Computed values

[r2SCAN with HSE06 band edges] ordered PbZr0.5Ti0.5O3 in R3m, Br_O, 9b lattice site, coordination shell of 1 Ti and 1 Zr, mean distance 2.05 Å, best-case growth for forming this defect, bromine chemical potential at -1.92 eV and oxygen at -2.49 eV with respect to their elemental values (remark: not converged with the cell's size; not checked against measurements): formation energy E_f of the defect with charge +1 for a Fermi level at the top of the valence band = 1.11 eV, defect formation energy E^f for a mid-gap Fermi level = 3.05 eV
[r2SCAN on HSE06 geometries] corundum (alumina), (Ge_Al + Zn_Al) complex, charge +1, spin 1/2, about C1 symmetry, nucleus: O with 3 Al at 1.85 to 1.95 Å and 1 Zn at 1.93 Å, 2.7 Å from the atom with the most spin: ¹⁷O quadrupole coupling constant = -3.65 MHz, site spin magnetisation (Voronoi-cell integration) = 0.142 electrons
[PBEsol ΔSCF on r2SCAN+rVV10 geometries] pristine (0001) facet of hexagonal-phase La2O3, F atom (in F5Mo; bonded to Mo; one of 2 alike) of reacted MoF6 (split into F5MoO (with O from the slab, on La) and F (on La)), adsorbate coverage of 0.83 per nm² (remark: not checked against measurements; other products may be lower; a little less sure, as it converged slowly): ΔBE(F 1s) vs. F bonded to Mo in MoF6(g) = -2.79 eV
[PBEsol ΔSCF on r2SCAN+rVV10 geometries] β-Si3N4 (10-10) surface without adsorbates, O atom (bonded to 2 O) of intact adsorbed O3, adsorbate coverage of 0.76 per nm² (remark: its lab check passed, but had no case like this; a bond of the surface opens; less sure, as electrons probably drifted into a level that the hole pulls down): O 1s binding energy (referenced to the vacuum level of the adsorbate-free surface, calibrated to one measured line) = 540.43 eV
[RPBE ΔSCF on r2SCAN+rVV10 geometries] (2×2)-O_fcc/Ir(111) at θ_O = 0.25, surface O atom (bonded to Ir, and to Ti of the adsorbate; 0.7 Å above the adsorbate-free surface's top heavy atom) beside intact adsorbed Ti(OMe)4, adsorbate coverage of 0.98 per nm² (remark: its lab check passed, but had no case like this; a bond of the surface opens): BE(O 1s) relative to the Fermi edge with single-line experimental calibration = 529.41 eV
[HSE06] MgO in Fm-3m, Sc on Mg's site next to Sc on Mg's site, in its lowest form at each charge (remark: the pair may not be bound; not checked against measurements): ΔE_form at ε_vol = -1.5% (hydrostatic), q = +2, E_F at VBM = 168 meV, ΔE_form at ε_vol = +1.5% (hydrostatic), q = +2, E_F at VBM = -157 meV, ΔE_f at -2% biaxial strain in the (001) plane, lowest-energy defect orientation, q = +2, E_F = E_VBM = 424 meV, ΔE_f at +2% biaxial strain in the (001) plane, lowest-energy defect orientation, q = +2, E_F = E_VBM = -217 meV, change in defect formation energy at -1% strain under uniaxial stress along [110] for charge state +2, most favorable orientation, Fermi level at the VBM = 135 meV, change in defect formation energy at +1% strain under uniaxial stress along [110] for charge state +2, most favorable orientation, Fermi level at the VBM = 18 meV
[HSE06-D3(BJ)//r2SCAN+rVV10] a-Si2N2O (1.7 NH2 nm⁻², 3.4 OH nm⁻², 3.4 NH nm⁻²), etch step (*N)(*O)2Si(NH2) + HF(g) → (*N)(*O)SiF(NH2) + *OH (HF breaking the Si-O back bond), at the Si atom initially bonded to two O (1.63, 1.64 Å) and two N (1.71, 1.72 Å), 1.63 Å bond cleaved, 1.18 nm² surface cell (remark: its edge-sharing tetrahedra may be unusually reactive; one patch of a glass that a learned potential made; one site of one small amorphous model; the surface is metastable, as it has a lower form): calculated post-reaction thin-slab bandgap (products adsorbed, surface states included) = 5.31 eV
[r2SCAN+rVV10 on rev-vdW-DF2 geometries] pristine (111) facet of Ag, ordered monolayer of the phosphonic acid C12H27O3P (R-PO(OH)2 → RPO3* + H2, R = dodecyl) (remark: this kind of calculation missed its lab check): coverage Γ of lowest E per molecule (tested at 3.47, 3.97 and 4.63) = 3.47 molecules/nm²
[PBEsol] α-cristobalite SiO2(101) surface with 4.9 single silanol groups per nm², band of the symmetric C-H stretch of CH3 bonded to Si (3 modes per cell) at the reacting site before the step O-SiMe3* + ZrCl4 → O-ZrCl3* + SiMe3Cl (earlier: SiMe3(NMe2) binds at O-H and loses NMe2 as HNMe2), cell area 1.6 nm² (remark: such values missed their lab check in r2SCAN+rVV10): intensity-weighted harmonic frequency ΣI_iω_i/ΣI_i = 2945 cm^-1
[HSE06] BN in F-43m, Rh on B's site, with the pure elements as reservoirs (remark: a hybrid suits this metal reservoir poorly; not checked against measurements): formation energy E_f of the defect with charge -2 for a Fermi level at the top of the valence band = 19.69 eV
[r2SCAN+rVV10] antipolar orthorhombic (Pbca) ZrO2 with La on 6.25% of the cation sites and compensating vacancies on 1.56% of the O sites, clamped to the polar phase's (111) plane at 0% biaxial strain, in its own lowest orientation, one quasi-random Zr30La2O63 cell: V per cation = 34.31 Å3, σ_∥ (mean in-plane stress, tensile positive) = 0.1 GPa
[DD-r2SCAN] zincite (zinc oxide), (N_O + H_i) complex, spin state with total moment 1 μB for defect charge +3 and 0 μB for defect charge +2 (remark: one charge is never the lowest (negative U); the pair isn't bound at some charges; such values missed their lab check): emission FWHM at 0 K for electron capture in charge state +3 = 0.54 eV